1. one H atom captured in an O vacancy in a-InGaSnO_x (In:Ga:Sn = 4:1:1), mean over sites: HSE06 (remark: a learned potential made the glass; not checked against measurements; leaves out levels buried in the valence band, so may be too shallow; some of its traps are shallow in r2SCAN, and may ionise in a larger cell) position of the filled Kohn-Sham defect state relative to the CBM, q = -1 -0.67 eV